Simulation summary

Calculations on the (Al(Ti)–Hᵢ) defect complex in anatase TiO₂ [I4₁/amd, #141] (charge +1, spin 1/2, about Cs symmetry, nucleus: H with 1 O at 0.98 Å, part of the defect, 3.83 Å from the atom with the most spin) with DD-PBE0 on HSE06 geometries (remark: a lower, rearranged state exists) yield a ¹H Fermi contact coupling of -0.41 MHz, an electron–nuclear dipolar coupling A_dip of ¹H (A∥ = A_iso + 2A_dip) of 1.17 MHz and a spin density integrated over the atom's Voronoi cell of 0.000 electrons.
Calculations on the (Al(Si)–Hᵢ) defect complex in hafnon (HfSiO₄) (charge -1, spin 1/2, about C1 symmetry, nucleus: H with 4 O at 1.90 to 2.13 Å, 1 Al at 1.93 Å and 1 Si at 1.95 Å, part of the defect and with the most spin) with r2SCAN on HSE06 geometries (remark: this charge is never the stable one) yield a ¹H Fermi contact coupling of 1236 MHz, an electron–nuclear dipolar coupling A_dip of ¹H (A∥ = A_iso + 2A_dip) of -6.48 MHz and a spin density integrated over the atom's Voronoi cell of 0.590 electrons.
With DD-PBE0 on HSE06 geometries, we obtain for Be on Ga's site next to interstitial H in β-Ga2O3 [C2/m] (charge +1, spin 1/2, on the Ga site with 4 O at a mean 1.84 Å, about C1 symmetry, nucleus: H with 1 O at 0.97 Å, part of the defect, 3.14 Å from the atom with the most spin) a ¹H Fermi contact coupling of -0.47 MHz, an electron–nuclear dipolar coupling A_dip of ¹H (A∥ = A_iso + 2A_dip) of 2.00 MHz and a spin density integrated over the atom's Voronoi cell of 0.001 electrons.
With PBEsol on HSE06 geometries, we obtain for the (Sr(Hf)–Hᵢ) defect complex in ZrHfO₄ [Pc, #7] (polar orthorhombic phase, Hf and Zr in alternate (001) planes, charge 0, spin 1/2, about C1 symmetry, nucleus: H with 1 O at 0.97 Å, 1 Zr at 2.42 Å, 1 Hf at 2.43 Å and 1 Sr at 2.81 Å, part of the defect, 3.95 Å from the atom with the most spin) (remark: this charge is never the stable one) a ¹H Fermi contact coupling of -0.03 MHz, an electron–nuclear dipolar coupling A_dip of ¹H (A∥ = A_iso + 2A_dip) of 0.82 MHz and a spin density integrated over the atom's Voronoi cell of 0.000 electrons.
With PBEsol on HSE06 geometries, we obtain for the (N(O)–Hᵢ) defect complex in ferroelectric orthorhombic HfO₂ (charge -1, spin 1/2, on the O site with 3 Hf at a mean 2.10 Å, about C1 symmetry, nucleus: H with 1 N at 1.02 Å and 2 Hf at 2.37 to 2.41 Å, part of the defect, 2.76 Å from the atom with the most spin) (remark: this charge is never the stable one; the electron may be partly the host's own) a ¹H Fermi contact coupling of 1.65 MHz, an electron–nuclear dipolar coupling A_dip of ¹H (A∥ = A_iso + 2A_dip) of 1.18 MHz and a spin density integrated over the atom's Voronoi cell of 0.006 electrons.
Calculations on the (Be(B)–Hᵢ) defect complex in zinc-blende BN (charge -1, spin 1/2, about C3v symmetry, nucleus: H with 1 Be at 1.49 Å and 3 B at 1.62 Å, part of the defect and with the most spin) with PBEsol on HSE06 geometries (remark: this charge is never the stable one) yield a ¹H Fermi contact coupling of 1074 MHz, an electron–nuclear dipolar coupling A_dip of ¹H (A∥ = A_iso + 2A_dip) of 1.06 MHz and a spin density integrated over the atom's Voronoi cell of 0.411 electrons.
Calculations on the (Hᵢ–Hᵢ) defect complex in alpha-quartz GeO₂ [P3₁21, #152] (charge +1, spin 1/2, about C1 symmetry, nucleus: H with 1 O at 0.98 Å, part of the defect, 2.81 Å from the atom with the most spin) with HSE06 (remark: this charge is never the stable one) yield a ¹H Fermi contact coupling of 25.6 MHz, an electron–nuclear dipolar coupling A_dip of ¹H (A∥ = A_iso + 2A_dip) of 6.12 MHz, a spin density integrated over the atom's Voronoi cell of 0.019 electrons, a Ns↑ − Ns↓ in the atom's PAW sphere of 0.006 electrons and an integrated p spin density inside the atomic PAW sphere of 0.001 electrons.
Calculations on the (Sn(Ge)–Hᵢ) defect complex in alpha-Ge (at the measured lattice, charge 0, spin 1/2, about C3v symmetry, nucleus: H with 1 Ge at 1.64 Å, part of the defect, 4.48 Å from the atom with the most spin) with HSE06 (remark: this charge is never the stable one; sensitive to the k-mesh) yield a ¹H Fermi contact coupling of 305 MHz, an electron–nuclear dipolar coupling A_dip of ¹H (A∥ = A_iso + 2A_dip) of -0.36 MHz, a spin density integrated over the atom's Voronoi cell of 0.151 electrons and a Ns↑ − Ns↓ in the atom's PAW sphere of 0.080 electrons.
With PBEsol on HSE06 geometries, we obtain for the (Hᵢ–Oᵢ) defect complex in cubic Y₂O₃ (charge 0, spin 1/2, about C1 symmetry, nucleus: H with 1 O at 0.98 Å and 3 Y at 2.38 to 2.70 Å, part of the defect, 4.68 Å from the atom with the most spin) (remark: this charge is never the stable one) a ¹H Fermi contact coupling of 0.01 MHz, an electron–nuclear dipolar coupling A_dip of ¹H (A∥ = A_iso + 2A_dip) of 0.59 MHz and a spin density integrated over the atom's Voronoi cell of 0.000 electrons.
Calculations on the (Mg(Al)–Hᵢ) defect complex in wurtzite AlN (charge -1, spin 1/2, about Cs symmetry, nucleus: H with 3 Al at 1.97 to 2.06 Å and 3 N at 2.07 to 2.14 Å, part of the defect and with the most spin) with PBEsol on HSE06 geometries (remark: this charge is never the stable one) yield a ¹H Fermi contact coupling of 961 MHz, an electron–nuclear dipolar coupling A_dip of ¹H (A∥ = A_iso + 2A_dip) of 1.09 MHz and a spin density integrated over the atom's Voronoi cell of 0.474 electrons.
With r2SCAN on HSE06 geometries, we obtain for the (Ta(Zr)–Hᵢ) defect complex in monoclinic ZrO₂ (charge -1, spin 1/2, about C1 symmetry, nucleus: H with 1 Ta at 1.81 Å and 1 Zr at 2.18 Å, part of the defect, 1.81 Å from the atom with the most spin) a ¹H Fermi contact coupling of -23.9 MHz, an electron–nuclear dipolar coupling A_dip of ¹H (A∥ = A_iso + 2A_dip) of 6.44 MHz and a spin density integrated over the atom's Voronoi cell of 0.003 electrons.
Calculations on a pair made of Si-site vanadium and a H interstitial in 4H-SiC (4H polytype, charge 0, spin 1, on the quasi-cubic site of Si, about Cs symmetry, nucleus: H with 1 C at 1.11 Å and 1 V at 1.74 Å, part of the defect, 1.74 Å from the atom with the most spin) with HSE06 yield a ¹H Fermi contact coupling of -6.12 MHz, an electron–nuclear dipolar coupling A_dip of ¹H (A∥ = A_iso + 2A_dip) of 15.0 MHz, a spin density integrated over the atom's Voronoi cell of 0.082 electrons, a Ns↑ − Ns↓ in the atom's PAW sphere of -0.002 electrons and an integrated p spin density inside the atomic PAW sphere of 0.003 electrons.